First-principles data

Q: What does r2SCAN on r2SCAN+rVV10 geometries give for an N atom (bonded to 2 C and Mo; one of 2 alike) of intact adsorbed Mo(NMe2)4 on OH-terminated amorphous HfO2 (6.7 OH nm⁻²) (surface coverage 0.84 nm⁻²) (remark: one small patch, and a learned potential made the glass; a lower magnetic state wasn't used; at best metastable, as a reacted form is lower)?
A: The Bader charge of N (ground state) is -1.11 e, the Bader charge of N (with the core hole, counting its charge) is -1.14 e, the adsorbate's gain of Bader electrons with the core hole (which overstates the charge transfer) is 0.17 and the range of the initial-state N 1s shifts over the like atoms (highest less lowest) is 0.21 eV.

Task: estimate the HSE06+D3(BJ)//r2SCAN+rVV10 result for Al_6 supported on β-Si3N4 (10-10) with 4.5 NH2 per nm² and 4.5 NH per nm² (adsorbed without reacting with the surface) (remark: the same calculation in r2SCAN+rVV10 missed its lab check; the flat form isn't level).
Answer: energy of the heaped or upright form less the flat-lying form -0.77 eV